First-principles data

* bilayer of WSSe (Se-W-S from the bottom) on MoSSe (Se-Mo-S from the bottom) in AbA BcB stacking, sites labeled bottom to top, uppercase for anions and lowercase for cations, strained to the same lattice parameter: HSE06 on r2SCAN+rVV10 geometries (remark: not checked against measurements) calculated energy band gap 1.03 eV
* Hf0.5Zr0.5O2 (polar orthorhombic Pca2₁) doped with Sb on 6.25% of the cation sublattice and charge-balanced by vacancies on 1.56% of O sites, stress-free, one Hf15Zr15Sb2O63 SQS, homogeneous ferroelectric reversal, oxygen shifting across the cation planes via the Pbcm phase: HSE06 on r2SCAN+rVV10 geometries calculated energy band gap (at the transition state) 3.45 eV
* (Zn, Hf) co-doped layered hexagonal GaN with 4.17% Zn and 4.17% Hf on the cation sites, layers held flat, relaxed lattice parameters and positions (zero stress), one Ga44Zn2Hf2N48 SQS, no configurational averaging: DFT-PBEsol (remark: the same calculation in HSE06 missed its lab check) calculated energy band gap (counting any defect levels) 1.35 eV
* rutile TiO2, (001) film clamped to the lattice of SnO2, space group I-4: HSE06 on r2SCAN+rVV10 geometries (remark: not checked against measurements) calculated energy band gap 3.59 eV
* perovskite CaTiO3 with 1 Mg substituting for Ti and 1 O vacancy per 8 formula units, most stable arrangement identified, P1 cell fully relaxed at 0 GPa: DD-PBE0 on r2SCAN+rVV10 geometries (remark: not checked against measurements) calculated energy band gap 3.97 eV
* B3-type AlN with cation-site occupancies of 16.7% Sr and 16.7% Zr, relaxed lattice parameters and positions (zero stress), one Al32Sr8Zr8N48 SQS, no configurational averaging: HSE06 on r2SCAN+rVV10 geometries (remark: this method missed its lab check) calculated energy band gap (counting any defect levels) 2.75 eV
* La-Ta co-doped m-Hf0.5Zr0.5O2 (P21/c), 12.5 cat% La and 12.5 cat% Ta, relaxed lattice parameters and positions (zero stress), one Hf12Zr12La4Ta4O64 SQS, no configurational averaging: HSE06 on r2SCAN+rVV10 geometries (remark: not checked against measurements) calculated energy band gap (counting any defect levels) 4.86 eV
* ZrO2:Si (Pca2₁, Si on 6.25% of cation sites), epitaxial constraint: polar phase (001), biaxial strain -3%, orientation of lowest energy for this phase, 1 SQS, Zr30Si2O64: DFT-r2SCAN (remark: not checked against measurements) calculated energy band gap (counting any defect levels) 4.23 eV
* Sc-Nb co-doped m-ZrO2 (P21/c), 3.12 cat% Sc and 3.12 cat% Nb, relaxed lattice parameters and positions (zero stress), one Zr30ScNbO64 SQS, no configurational averaging: HSE06 on r2SCAN+rVV10 geometries (remark: not checked against measurements) calculated energy band gap (counting any defect levels) 4.58 eV
* rock salt-type AlN:Ca,Hf (12.5% Ca, 12.5% Hf, relative to all cations), relaxed lattice parameters and positions (zero stress), one Al36Ca6Hf6N48 SQS, no configurational averaging: DFT-r2SCAN (remark: the same calculation in HSE06 missed its lab check) calculated energy band gap (counting any defect levels) 2.06 eV
* Ti-doped monoclinic ZrO2 (P21/c) with 6.25% of cation sites substituted, epitaxial constraint: polar phase (001), biaxial strain -2%, orientation of lowest energy for this phase, 1 SQS, Zr30Ti2O64: HSE06 on r2SCAN+rVV10 geometries (remark: not checked against measurements) calculated energy band gap (counting any defect levels) 4.81 eV
* Ba-Ta co-doped m-Hf0.5Zr0.5O2 (P21/c), 6.25 cat% Ba and 12.5 cat% Ta, relaxed lattice parameters and positions (zero stress), one Hf13Zr13Ta4Ba2O64 SQS, no configurational averaging: DFT-HSE06 (remark: not checked against measurements; the monoclinic phase is strongly distorted) calculated energy band gap (counting any defect levels) 4.99 eV
* wurtzite-type Al0.67Sc0.33N doped with silicon on 4.17% of the cation sites and carbon on 4.17% of the anion sites, relaxed lattice parameters and positions (zero stress), one Al30Sc16Si2C2N46 SQS, no configurational averaging: DFT (LDA) (remark: the same calculation in HSE06 missed its lab check) calculated energy band gap (counting any defect levels) 2.05 eV
* GaN (wurtzite), Hf content 12.5% of cation sites, compensating cation vacancies 4.17% of cation sites, zero pressure, single Ga40Hf6N48 SQS realization, lowest switching path found with all atoms free to move independently, 48 f.u.: HSE06 on r2SCAN+rVV10 geometries calculated energy band gap (at the transition state) 2.80 eV
* polar orthorhombic (Pca21) ZrO2 with Gd on 6.25% of the cation sites and compensating vacancies on 1.56% of the O sites, clamped to the polar phase's (001) plane at +3% biaxial strain, in its own lowest orientation, one quasi-random Zr30Gd2O63 cell: r2SCAN+rVV10 (remark: not checked against measurements; 4f levels left out) calculated energy band gap (counting any defect levels) 3.91 eV
* anatase polymorph of TiO2 with 2 O-site vacancies and substitution of 2 Ti by Mg per 8 formula units, most stable arrangement identified, P21 cell fully relaxed at 0 GPa: DFT (LDA) (remark: not checked against measurements; the anatase cell is probably only metastable; the anatase cell is partly reconstructed) calculated energy band gap 3.31 eV
* ZrO2 (polar orthorhombic, No. 29) doped with In and Nb on 12.5% and 12.5% of the cation sites respectively, relaxed lattice parameters and positions (zero stress), one Zr24In4Nb4O64 SQS, no configurational averaging: DFT-HSE06 (remark: not checked against measurements) calculated energy band gap (counting any defect levels) 4.74 eV
* TiO2 in the rutile structure with La on 2 of the Ti sites and H on 2 of the interstitial sites in 8 formula units, most stable of the configurations tested, unstressed P-1 structure: r2SCAN+rVV10 (remark: not checked against measurements; the rutile cell is probably only metastable; the rutile cell is partly reconstructed) calculated energy band gap 3.16 eV
* Sc-alloyed GaN in the layered hexagonal phase (layers held flat, 25% Sc on cation sites, ordered in full columns along c), fully relaxed Ga36Sc12N48 supercell: HSE06 on r2SCAN+rVV10 geometries (remark: this method missed its lab check) calculated energy band gap (counting any defect levels) 2.71 eV
* wz-GaN with a cation-site Gd concentration of 4.17%, relaxed lattice parameters and positions (zero stress), one Ga46Gd2N48 SQS, no configurational averaging: DFT-HSE06 (remark: this method missed its lab check; 4f levels left out) calculated energy band gap (counting any defect levels) 3.20 eV
* monoclinic (P21/c) Hf0.5Zr0.5O2, stress-free, one quasi-random Hf16Zr16O64 cell: HSE06 on r2SCAN+rVV10 geometries calculated energy band gap 5.39 eV
* P21/c HfO2, epitaxially strained to the (011) plane of the polar phase at +2% biaxial strain, in its own lowest-energy orientation: HSE06 on r2SCAN+rVV10 geometries (remark: not checked against measurements) calculated energy band gap 5.88 eV
* polar orthorhombic (Pca21) ZrO2 with Ga on 6.25% of the cation sites and compensating vacancies on 1.56% of the O sites, (111) film at +1% biaxial strain, one quasi-random Zr30Ga2O63 cell: DFT-PBEsol (remark: not checked against measurements) calculated energy band gap (counting any defect levels) 3.54 eV
* hexagonal GaN (layered, basal planes fixed flat) with 6.25% Zn cation-site occupancy and a compensating N-site vacancy fraction of 2.08%, relaxed lattice parameters and positions (zero stress), one Ga45Zn3N47 SQS, no configurational averaging: HSE06 on r2SCAN+rVV10 geometries (remark: this method missed its lab check) calculated energy band gap (counting any defect levels) 1.62 eV